DFT results

When CH3N(CH2)CH2* → CH2N(CH2)CH2* + H* on Pt(111) is calculated with r2SCAN+rVV10//rev-vdW-DF2 (remark: the same calculation in rev-vdW-DF2 missed its lab check), the activation barrier from the adsorbed reactant is 0.69 eV.